{"compound": "ZrTi2Nb6", "space_group": "#69", "method": "rev-vdW-DF2", "remark": "doubtful: it includes the strain energy of another functional's geometry", "energy of mixing from TiNb2 and ZrNb2 in the I4/mmm structure [meV/atom]": 14.84}